First-principles data

PET-OMat-S (machine-learned potential) run on InAlO₃ (R3c, no. 161) finished: bulk modulus = 168 GPa
HSE06 hybrid DFT run on Pb₅SnS₆ (P-3m1, no. 164) finished: V/N = 26.2 Å3/atom
vdW-DF-cx run on Li₂ClBr (I-42d, no. 122) finished: V/N = 23.7 Å3/atom
OFR2 run on CrMn₂Ru (Fm-3m, no. 225), on the lattice of CrMn2Ni (remark: doubtful) finished: magnetic moment = 1.00 μB/atom
HSE06 hybrid DFT run on La4BiSbO4 (Cmmm) finished: longitudinal acoustic velocity (polycrystalline average) = 4.020 km s⁻¹, transverse acoustic velocity v_T in polycrystalline form = 2.201 km s⁻¹, Debye temperature (elastic) = 256.1 K
r2SCAN meta-GGA run on Sc₄S (R-3m, no. 166), at 2 GPa finished: change in cell volume = -2.915 %
r2SCAN+D3(BJ)-ATM run on CsVOBr₃Cl (P1, no. 1) finished: calculated electronic band gap = 1.05 eV
HSE06 hybrid DFT run on HgSe (P3₂21, no. 154), -2.25% uniaxial strain along [1-100] (remark: doubtful: two programs disagree under PBEsol) finished: calculated electronic band gap = 2.02 eV; vs experimental value: unstrained HgSe (F-43m): band gap 0.0 eV (zero-gap material)
revTPSS run on ZnWO4 (P2/c) finished: calculated direct band gap = 3.013 eV
optB88-vdW run on MnRh₂Al₃ (P4/mmm, no. 123), +1.5% biaxial strain in the (001) plane, other dimensions held finished: magnetic moment = 0.37 μB/atom
HSE06 hybrid DFT run on BaSrNi4 (Immm) finished: formation energy = 0.14 eV/atom
DFT-LDA run on Ir₂B₃ (P6₃/mmc, no. 194) finished: V/N = 9.9 Å3/atom
HSE06 hybrid DFT run on TaNbCo₂Si₂ (P-4m2, no. 115), +1.5% biaxial strain in the (001) plane, other dimensions held (remark: doubtful: the step to a band edge, which was taken from another method's bands, may not hold here) finished: calculated direct band gap = 2.024 eV
HISS+SOC run on Ta₂Ti₂GeSi (P4mm, no. 99) finished: average DOS within approximately ±0.2 eV of the Fermi level = 0.344 states/eV per atom
MACE-MPA-0 (machine-learned potential) run on TaPt₂ (Immm, no. 71) (remark: doubtful: it relaxed to a cell whose proportions differ from the given one's by over 8%) finished: lowest Γ-point phonon frequency excluding acoustic modes (imaginary reported as negative) = 90.75 cm⁻¹
HSE06 hybrid DFT run on Pt8Co2ZnHg (I4/mmm) finished: V/N = 15.0 Å3/atom
r2SCAN+D3(BJ)-ATM run on Ta₆W₄CuRh (I4/mmm, no. 139) finished: calculated electronic band gap = 0.00 eV
r2SCAN meta-GGA run on Pt₅InSi (P4/mmm, no. 123) finished: ρ(300 K) = 15.7 micro-ohm cm
r2SCAN meta-GGA run on ScPdAg (I4mm, no. 107), on the lattice of ScAuAg finished: ρλ figure of merit for basal-plane transport = 14.14 10⁻¹⁶ Ω m², c-axis resistivity scaling figure of merit (ρ_0λ) = 10.88 10⁻¹⁶ Ω m²
r2SCAN meta-GGA run on In₄NAs₃ (R3m, no. 160), -2.4% biaxial strain in the (0001) plane, other dimensions held finished: average nearest-neighbour interatomic distance = 2.429 Å, shortest bond length from As to its first coordination sphere = 2.546 Å, maximum first-shell bond length around arsenic = 2.613 Å
MS-B86bl run on Cu₃Al (P6₃/mmc, no. 194) finished: average DOS within approximately ±0.2 eV of the Fermi level = 0.300 states/eV per atom
HSE06 hybrid DFT run on KCuF₂ (I-42d, no. 122) finished: lowest Γ-point phonon frequency excluding acoustic modes (imaginary reported as negative) = -138.8 cm⁻¹
r2SCAN meta-GGA run on Ag2RuBr6 (Fm-3m) (remark: not the ground state; without LO-TO splitting) finished: highest Γ-point phonon frequency = 258 cm⁻¹
r2SCAN meta-GGA run on TiMoPd (P4/nmm), on the lattice of VMoPd (remark: without LO-TO splitting) finished: highest Γ-point phonon frequency = 308 cm⁻¹
HSE06 hybrid DFT run on Ti2HfMoC4 (P2/m) (remark: doubtful: it includes the strain energy of another functional's geometry) finished: formation energy = -0.74 eV/atom
HSEsol run on Ti3InN (Pm-3m) finished: calculated electronic band gap = 0.00 eV
r2SCAN meta-GGA run on RbScC₂S₂O₄ (P-1, no. 2) finished: static dielectric constant κ = 8.2
SevenNet-l3i5 (machine-learned potential) run on Zr2Ni2Sn (Cmmm), -0.75% biaxial strain in the (010) plane finished: total energy per atom referenced to zero strain = 0.910 meV/atom, average in-plane stress (σ_xx + σ_yy)/2 (tensile > 0) = -1.099 GPa
HSE06 hybrid DFT run on Hf4AlSiC2 (P-6m2) (remark: doubtful: it includes the strain energy of another functional's geometry) finished: formation energy = -0.83 eV/atom
DFT (PBEsol) run on Mg₂Be₂SSe₃ (P3m1, no. 156) finished: bulk modulus = 62 GPa
SevenNet-0 (machine-learned potential) run on Be4Se3O (P-43m) (remark: without LO-TO splitting) finished: highest Γ-point phonon frequency = 598 cm⁻¹
r2SCAN meta-GGA run on Mn3ZnC (Pm-3m), +1.2% biaxial strain in the (110) plane (remark: without LO-TO splitting) finished: highest Γ-point phonon frequency = 662 cm⁻¹